Simulation summary

AgAl3PtRu in Amm2 by r2SCAN+SOC -> formation energy -0.5 eV per atom
Lu4S4SeTe in C2/m by r2SCAN+D4+SOC -> formation energy -2.2 eV per atom